DFT results

Task: estimate the rev-vdW-DF2 result for ZrPt3S8 [P-3m1, #164].
Answer: formation enthalpy -0.79 eV/atom

Task: estimate the r2SCAN-L result for PbMn2S6 [P-31m, #162] (remark: not the ground state; doubtful: it includes the strain energy of another functional's geometry).
Answer: formation enthalpy -0.51 eV/atom

Q: What does rSCAN give for Hf7Ru [I4/mmm] (remark: doubtful: it includes the strain energy of another functional's geometry)?
A: The formation enthalpy is -0.02 eV/atom.

Q: What does r2SCAN meta-GGA give for BaAu2SnSeS3 [P1, #1] (remark: doubtful: it includes the strain energy of another functional's geometry)?
A: The formation enthalpy is -0.87 eV/atom.

Q: What does r2SCAN meta-GGA give for NaP3O4Br2 [Amm2, #38]?
A: The formation enthalpy is -1.01 eV/atom.

Task: estimate the DFT (PBEsol) result for PdAuAl2 [P-3m1].
Answer: formation enthalpy -0.51 eV/atom

Task: estimate the TM result for Rb2UBr6 [Fm-3m, #225] (remark: doubtful: it includes the strain energy of another functional's geometry).
Answer: formation enthalpy -1.75 eV/atom

Q: What does DFT (PBEsol) give for ZrNb3C2P2 [P3m1, #156]?
A: The formation enthalpy is -0.99 eV/atom.

Task: estimate the SCAN+rVV10 result for ZrPtS3Se [Cm] (remark: doubtful: it includes the strain energy of another functional's geometry).
Answer: formation enthalpy -1.08 eV/atom

Q: What does DFT (PBEsol) give for Cu3Ga [Fm-3m, #225]?
A: The formation enthalpy is -0.10 eV/atom.

Q: What does r2SCAN meta-GGA give for Y3Ni4Si4 [Immm, #71]?
A: The formation enthalpy is -0.80 eV/atom.

Q: What does vdW-DF-C09 give for Pt3AuBi8 [R-3, #148] (remark: doubtful: it includes the strain energy of another functional's geometry)?
A: The formation enthalpy is -0.09 eV/atom.

Q: What does r2SCAN meta-GGA give for CdSnO3 [R-3, #148] (R-3 order with 62% unlike pairs)?
A: The formation enthalpy is -1.50 eV/atom.

Task: estimate the DFT (PBEsol) result for GaScO3 [Cmcm, #63].
Answer: formation enthalpy -2.74 eV/atom

Task: estimate the r2SCAN meta-GGA result for Au4Ni2Li3 [C2/m, #12] (remark: doubtful: it includes the strain energy of another functional's geometry).
Answer: formation enthalpy -0.22 eV/atom

Q: What does r2SCAN meta-GGA give for Sc6FeSe2 [P-62m, #189]?
A: The formation enthalpy is -0.77 eV/atom.